r2SCAN with HSE06 band edges predicts that W substituting for Dy in cubic dysprosium oxide (on the 8a site with 6 O neighbours at a mean 2.28 Å, in the growth that favours it most, with chemical potentials relative to the elements of 0 eV for W and -4.06 eV for Dy) (remark: the guest's 4f shell is frozen; not checked against measurements) has a defect formation energy of the +1 charge state for E$_F$ at the valence band edge of -1.58 eV, a defect formation energy of the 0 charge state for E$_F$ at the valence band edge of 2.44 eV and an energy of defect formation with the Fermi level at the gap centre of 0.32 eV.